* InGa4P2Bi3 [R3m]: HSE DOS within ~0.2 eV of E_F 0.041 states/eV per atom